When Ni5PdIn9 (P31m) is calculated with PET-OMat-S (machine-learned potential), the energy of formation is -0.21 eV/atom.